r2SCAN on r2SCAN+rVV10 geometries run on freestanding Hf₀.₅Zr₀.₅O₂ membrane with (001) faces and 6 cation layers, derived from the polar oIII polymorph (Pca2_1), polar axis c, Hf and Zr in alternate planes, 1×2 cell, with 2 × (OH⁻ added on the positive face and H⁺ added on the negative face), doped with 2 N for O and 1 O vacancy per 53 Å² cell, dopants in the outermost cation layer at the polarization's positive face (remark: the same calculation in r2SCAN+rVV10 missed its lab check; includes a lasting rearrangement of the host; includes the doped film's leaving its phase with the dopants in the middle) finished: dopant segregation energy with respect to the film centre (negative if favourable) = -0.415 eV per N
r2SCAN on r2SCAN+rVV10 geometries run on vacuum-separated HfO₂ (101) slab containing 6 cation planes and constructed from the tetragonal structure (space group P42/nmc), indexed on a 3.6 × 3.6 × 5.2 Å cell, bare, doped with 2 N for O and 1 O vacancy per 45 Å² cell, dopants in the second cation layer (remark: the same calculation in r2SCAN+rVV10 missed its lab check; the doped film is only metastable; the doped film is only metastable with the dopants in the middle) finished: dopant segregation energy with respect to the film centre (negative if favourable) = -0.551 eV per N
PBEsol on r2SCAN+rVV10 geometries run on freestanding ZrO₂ membrane with (100) faces and 6 cation layers, derived from the polar oIII polymorph (Pca2_1), polar axis c, 1×2 cell, bare, doped with 2 N for O and 1 O vacancy per 51 Å² cell, dopants in the outermost cation layer (remark: the same calculation in r2SCAN+rVV10 missed its lab check; the doped film is only metastable; the doped film is only metastable with the dopants in the middle) finished: dopant segregation energy with respect to the film centre (negative if favourable) = -0.306 eV per N